First-principles data

Calculations on I replacing Te (site 2 of 3) in a sheet of ordered BiSbSe1.5Te1.5 (site fraction 1/6) with PBEsol yield a substitution energy of -0.01 eV.
Calculations on Sc replacing Hf in tetragonal hafnium germanate (I4_1/a, #88) (site fraction 1/4) with PBE yield a substitution energy of 2.61 eV.
With SevenNet-l3i5 (machine-learned potential), we obtain for P replacing O (site 1 of 4) in orthorhombic ordered Sn0.75Ge0.25O2 (Pmmm, #47) (site fraction 1/16) a substitution energy of 5.06 eV.
With SevenNet-l3i5+D3(BJ) (machine-learned potential), we obtain for Br substituting for Se in Mo2SeTe3 (P3m1) (1 in 4) a substitution energy of 0.29 eV.
With WC, we obtain for Bi replacing Cd (site 2 of 2) in monoclinic CdAlGaS4 (P2, #3) (site fraction 1/4) (remark: doubtful: it includes the strain energy of another functional's geometry) a substitution energy of 2.47 eV.
With MS2, we obtain for Pt replacing Na in thenardite (sodium sulfate) (site fraction 1/8) (remark: doubtful: it includes the strain energy of another functional's geometry) a substitution energy of 6.71 eV.
With PBEsol, we obtain for S substituting for Cl in LiCl (Immm) (under +1.5% of biaxial strain in the (110) plane, 1 in 27) a substitution energy of 3.37 eV.
With LDA, we obtain for P replacing O (next to 4 Mg and 2 Zn) in tetragonal Mg6CrZnO8 (P4/mmm, #123) (site fraction 1/16) (remark: doubtful: it includes the strain energy of another functional's geometry) a substitution energy of 6.72 eV.
Calculations on Se replacing P in monoclinic ordered Ga0.5In0.5P (C2/m, #12) (site fraction 1/18) with LDA (remark: doubtful: it includes the strain energy of another functional's geometry) yield a substitution energy of -0.96 eV.
With MACE-MPA-0 (machine-learned potential), we obtain for Se replacing N (site 2 of 4) in monoclinic GeSi2N4 (Cc, #9) (site fraction 1/16) a substitution energy of 3.47 eV.
With PBE, we obtain for Si substituting for Al (next to 3 Al and 3 Mg) in BaMg2Al2 (Cm) (1 in 12) a substitution energy of -0.36 eV.
With SevenNet-0 (machine-learned potential), we obtain for Sc replacing Al in rhombohedral lanthanum aluminate (R-3c, #167) (site fraction 1/8) a substitution energy of -0.70 eV.